Computed values

Task: estimate the r²SCAN result for a Zn atom (neighbours O at 1.92, 1.95, 1.98 and 1.99 Å; nearest metal Ga at 2.86 Å; 4.09 Å from the defect) at an O vacancy holding one H (charge 0; as H on metal; the missing O was bonded to 3 Ga; nearest metals Ga at 1.7 Å, Ga at 2.0 Å, Ga at 2.1 Å, Ga at 3.4 Å and Ga at 3.6 Å) in amorphous phase of In-Ga-Zn-O with 1:3:2 cation stoichiometry (remark: a learned potential made the glass; this form is never the stable one in HSE06).
Answer: net s spin on the atom (in its PAW sphere) 0.003 electrons, net p spin on the atom (in its PAW sphere) 0.003 electrons and net d spin on the atom (in its PAW sphere) 0.001 electrons

Q: What does LAK on r2SCAN geometries give for an O atom (neighbours Zn at 1.96 Å (which has 3 O), Zn at 1.97 Å (4 O), In at 2.20 Å (4 O); 2.6 Å from the defect) at an O vacancy (charge +1; the missing O was bonded to 1 In and 2 Zn; nearest metals Zn at 1.6 Å, In at 2.0 Å, Zn at 2.5 Å, Zn at 3.3 Å and Zn at 3.4 Å) in amorphous phase of In-Ga-Zn-O with 2:1:3 cation stoichiometry (remark: a learned potential made the glass; the structure isn't a minimum in HSE06; it may ionize in a larger cell; this form is never the stable one in HSE06)?
A: The net s spin on the atom (in its PAW sphere) is 0.013 electrons and the net p spin on the atom (in its PAW sphere) is 0.115 electrons.

Task: estimate the r²SCAN result for a Zn atom (neighbours O at 1.93, 1.97 and 2.06 Å; nearest metal Ga at 2.97 Å; 1.91 Å from the defect) at an O vacancy (charge +1; the missing O was bonded to 1 Ga and 3 Zn; nearest metals Ga at 1.8 Å, Zn at 1.9 Å, Zn at 2.3 Å, Zn at 2.7 Å and Zn at 3.0 Å) in amorphous In-Ga-Zn oxide (In:Ga:Zn = 1:3:6) (remark: a learned potential made the glass; this form is never the stable one in HSE06).
Answer: net s spin on the atom (in its PAW sphere) 0.028 electrons, net p spin on the atom (in its PAW sphere) 0.036 electrons and net d spin on the atom (in its PAW sphere) 0.013 electrons

Task: estimate the HSE06 on r2SCAN geometries result for an In atom (neighbours O at 2.01, 2.05, 2.06 and 2.06 Å; nearest metal Ga at 3.16 Å; 3.16 Å from the defect) at an O vacancy (charge +1; the missing O was bonded to 1 In and 1 Ga; nearest metals Ga at 1.9 Å, In at 1.9 Å, In at 3.2 Å, Zn at 3.5 Å and Zn at 3.9 Å) in low-density amorphous structure of InGaZnO<sub>4</sub> at 4.75 grams per cubic centimetre (remark: a learned potential made the glass; this form is never the stable one in HSE06).
Answer: net s spin on the atom (in its PAW sphere) -0.001 electrons, net p spin on the atom (in its PAW sphere) -0.001 electrons and net d spin on the atom (in its PAW sphere) 0.000 electrons

Task: estimate the HSE06 on r2SCAN geometries result for an In atom (neighbours O at 2.05, 2.07, 2.16 and 2.23 Å; nearest metal Zn at 2.98 Å; 2.13 Å from the defect) with the most spin in its sphere at an O vacancy (charge +1; the missing O was bonded to 1 In, 1 Ga and 1 Zn; nearest metals In at 2.1 Å, Zn at 2.2 Å, Ga at 2.5 Å, Zn at 3.4 Å and Zn at 3.5 Å) in amorphous phase of In-Ga-Zn-O with 2:1:2 cation stoichiometry (remark: a learned potential made the glass; it may ionize in a larger cell; this form is never the stable one in HSE06).
Answer: net s spin on the atom (in its PAW sphere) 0.115 electrons, net p spin on the atom (in its PAW sphere) 0.078 electrons and net d spin on the atom (in its PAW sphere) 0.007 electrons

Task: estimate the r²SCAN result for an O atom (neighbours Ga at 1.91 Å (which has 5 O), Ga at 2.02 Å (6 O), Ga at 2.33 Å (5 O); H at 0.996 Å; 1.0 Å from the defect) at interstitial H (charge 0; as a hydroxyl; nearest metals Ga at 2.1 Å, Ga at 2.5 Å, Ga at 2.6 Å, Ga at 3.0 Å and Ga at 3.0 Å) in amorphous Ga<sub>2</sub>O<sub>3</sub> (a-Ga<sub>2</sub>O<sub>3</sub>) (remark: a learned potential made the glass; it may ionize in a larger cell; this form is never the stable one in HSE06).
Answer: net s spin on the atom (in its PAW sphere) 0.013 electrons and net p spin on the atom (in its PAW sphere) 0.054 electrons

Task: estimate the LAK on r2SCAN geometries result for an In atom (neighbours O at 2.04, 2.12, 2.13, 2.30, 2.36 and 2.38 Å; nearest metal Zn at 2.99 Å; 3.72 Å from the defect) at an O vacancy (charge +1; the missing O was bonded to 1 In and 3 Zn; nearest metals Zn at 1.9 Å, In at 1.9 Å, Zn at 2.3 Å, Zn at 2.5 Å and Zn at 3.5 Å) in amorphous phase of In-Ga-Zn-O with 1:1:2 cation stoichiometry (remark: a learned potential made the glass; this form is never the stable one in HSE06).
Answer: net s spin on the atom (in its PAW sphere) 0.000 electrons, net p spin on the atom (in its PAW sphere) 0.000 electrons and net d spin on the atom (in its PAW sphere) 0.001 electrons

Q: What does LAK on r2SCAN geometries give for an O atom (neighbours Ga at 1.86 Å (which has 3 O), Zn at 1.98 Å (4 O), Zn at 2.08 Å (4 O), Zn at 2.17 Å (4 O); 3.55 Å from the defect) at an O vacancy holding one H (charge 0; as H on metal; the missing O was bonded to 4 Zn; nearest metals Zn at 1.7 Å, Zn at 2.0 Å, Zn at 2.3 Å, Zn at 2.7 Å and Zn at 3.2 Å) in amorphous gallium zinc oxide with an atomic Ga:Zn ratio of 1:2 (remark: a learned potential made the glass; it may ionize in a larger cell; this form is never the stable one in HSE06)?
A: The net s spin on the atom (in its PAW sphere) is 0.006 electrons and the net p spin on the atom (in its PAW sphere) is 0.064 electrons.

Task: estimate the HSE06 on r2SCAN geometries result for an O atom (neighbours Ga at 1.87 Å (which has 4 O), Ga at 1.87 Å (4 O), Ga at 1.89 Å (4 O); 2.83 Å from the defect) at an O vacancy holding one H (charge 0; as H on metal; the missing O was bonded to 3 Ga; nearest metals Ga at 1.7 Å, Ga at 1.8 Å, Ga at 2.0 Å, Ga at 3.2 Å and Ga at 3.5 Å) in amorphous Ga-Zn oxide (Ga:Zn = 5:1) (remark: a learned potential made the glass; this form is never the stable one in HSE06).
Answer: net s spin on the atom (in its PAW sphere) 0.008 electrons and net p spin on the atom (in its PAW sphere) 0.035 electrons

Task: estimate the LAK on r2SCAN geometries result for an O atom (neighbours Zn at 1.91 Å (which has 4 O), Zn at 2.00 Å (4 O), In at 2.15 Å (5 O), In at 2.27 Å (4 O); 2.49 Å from the defect) at an O vacancy holding one H (charge 0; as H on metal; the missing O was bonded to 1 In and 3 Zn; nearest metals In at 1.9 Å, Zn at 1.9 Å, In at 2.4 Å, In at 2.6 Å and Zn at 3.2 Å) in amorphous In-Zn oxide (In:Zn = 1:2) (remark: a learned potential made the glass; it may ionize in a larger cell; this form is never the stable one in HSE06).
Answer: net s spin on the atom (in its PAW sphere) 0.007 electrons and net p spin on the atom (in its PAW sphere) 0.070 electrons

Task: estimate the LAK on r2SCAN geometries result for an H atom (neighbours Zn at 1.71 Å (which has 3 O), Ga at 1.76 Å (4 O); nearest O at 2.45 and 2.56 Å) at an O vacancy holding one H (charge 0; as H on metal; the missing O was bonded to 2 Ga and 2 Zn; nearest metals Zn at 1.7 Å, Ga at 2.1 Å, Zn at 2.4 Å, Ga at 2.5 Å and Ga at 3.5 Å) in amorphous gallium zinc oxide with an atomic Ga:Zn ratio of 2:1 (remark: a learned potential made the glass; this form is never the stable one in HSE06).
Answer: net s spin on the atom (in its PAW sphere) 0.001 electrons

Q: What does HSE06 on r2SCAN geometries give for a Zn atom (neighbours O at 1.88, 1.95 and 1.96 Å; H at 1.73 Å; nearest metal Zn at 2.89 Å; 1.73 Å from the defect) at an O vacancy holding one H (charge 0; as H on metal; the missing O was bonded to 3 In; nearest metals In at 1.9 Å, In at 2.1 Å, In at 2.5 Å, Zn at 2.6 Å and In at 3.6 Å) in amorphous phase of In-Ga-Zn-O with 3:1:1 cation stoichiometry (remark: a learned potential made the glass; this form is never the stable one in HSE06)?
A: The net s spin on the atom (in its PAW sphere) is 0.002 electrons, the net p spin on the atom (in its PAW sphere) is 0.006 electrons and the net d spin on the atom (in its PAW sphere) is 0.004 electrons.

Task: estimate the HSE06 on r2SCAN geometries result for an In atom (neighbours O at 2.09, 2.14, 2.15, 2.17, 2.21 and 2.27 Å; nearest metal Ga at 3.00 Å; 5.32 Å from the defect) at an O vacancy holding one H (charge 0; as H on metal; the missing O was bonded to 2 Ga and 1 Zn; nearest metals Ga at 1.8 Å, Ga at 2.0 Å, Zn at 2.1 Å, Ga at 2.9 Å and Ga at 3.6 Å) in amorphous phase of In-Ga-Zn-O with 1:4:1 cation stoichiometry (remark: a learned potential made the glass; it may ionize in a larger cell; this form is never the stable one in HSE06).
Answer: net s spin on the atom (in its PAW sphere) 0.004 electrons, net p spin on the atom (in its PAW sphere) 0.001 electrons and net d spin on the atom (in its PAW sphere) 0.001 electrons

Q: What does HSE06 on r2SCAN geometries give for a Ga atom (neighbours O at 1.85, 1.86, 1.89 and 1.90 Å; nearest metal Zn at 2.79 Å; 2.99 Å from the defect) at interstitial H (charge 0; as H on metal; nearest metals Zn at 1.8 Å, Ga at 2.5 Å, Ga at 2.9 Å, Ga at 3.0 Å and Ga at 3.1 Å) in amorphous phase of In-Ga-Zn-O with 1:2:1 cation stoichiometry (remark: a learned potential made the glass; this form is never the stable one in HSE06)?
A: The net s spin on the atom (in its PAW sphere) is -0.001 electrons, the net p spin on the atom (in its PAW sphere) is -0.001 electrons and the net d spin on the atom (in its PAW sphere) is 0.000 electrons.

Q: What does LAK on r2SCAN geometries give for an In atom (neighbours O at 2.11, 2.14, 2.16, 2.20, 2.26 and 2.28 Å; nearest metal Zn at 2.90 Å; 5.02 Å from the defect) at an O vacancy (charge +1; the missing O was bonded to 1 In, 1 Ga and 1 Zn; nearest metals Zn at 1.7 Å, Ga at 1.9 Å, In at 2.7 Å, Zn at 3.3 Å and Zn at 3.3 Å) in amorphous In-Ga-Zn oxide (In:Ga:Zn = 5:1:6) (remark: a learned potential made the glass; it may ionize in a larger cell; this form is never the stable one in HSE06)?
A: The net s spin on the atom (in its PAW sphere) is 0.003 electrons, the net p spin on the atom (in its PAW sphere) is 0.003 electrons and the net d spin on the atom (in its PAW sphere) is 0.001 electrons.

Q: What does HSE06 on r2SCAN geometries give for a Ga atom (neighbours O at 1.83, 1.85 and 1.92 Å; nearest metal Zn at 2.64 Å; 2.44 Å from the defect) with the most spin in its sphere at an O vacancy holding one H (charge 0; as H on metal; the missing O was bonded to 2 Ga and 2 Zn; nearest metals Zn at 1.9 Å, Zn at 2.0 Å, Ga at 2.4 Å, Ga at 2.4 Å and Zn at 3.1 Å) in amorphous gallium zinc oxide with an atomic Ga:Zn ratio of 1:1 (remark: a learned potential made the glass; this form is never the stable one in HSE06)?
A: The net s spin on the atom (in its PAW sphere) is 0.103 electrons, the net p spin on the atom (in its PAW sphere) is 0.101 electrons and the net d spin on the atom (in its PAW sphere) is 0.012 electrons.

Q: What does r²SCAN give for a Zn atom (neighbours O at 2.00, 2.01, 2.01 and 2.08 Å; H at 2.13 Å; nearest metal Zn at 2.91 Å; 2.13 Å from the defect) at interstitial H (charge 0; as H on metal; nearest metals Zn at 1.7 Å, Zn at 2.1 Å, Zn at 2.5 Å, Zn at 2.8 Å and Zn at 3.1 Å) in amorphous indium zinc oxide with an atomic In:Zn ratio of 1:3 (remark: a learned potential made the glass; the structure isn't a minimum in HSE06; this form is never the stable one in HSE06)?
A: The net s spin on the atom (in its PAW sphere) is -0.004 electrons, the net p spin on the atom (in its PAW sphere) is -0.001 electrons and the net d spin on the atom (in its PAW sphere) is 0.021 electrons.

Q: What does LAK on r2SCAN geometries give for an In atom (neighbours O at 2.12, 2.28, 2.28, 2.33 and 2.42 Å; nearest metal Ga at 2.97 Å; 2.02 Å from the defect) with the most spin in its sphere at an O vacancy (charge +1; the missing O was bonded to 4 In; nearest metals In at 2.0 Å, In at 2.2 Å, In at 2.3 Å, In at 3.0 Å and Ga at 3.2 Å) in amorphous In-Ga oxide (In:Ga = 3:1) (remark: a learned potential made the glass; it may ionize in a larger cell; this form is never the stable one in HSE06)?
A: The net s spin on the atom (in its PAW sphere) is 0.188 electrons, the net p spin on the atom (in its PAW sphere) is 0.074 electrons and the net d spin on the atom (in its PAW sphere) is -0.004 electrons.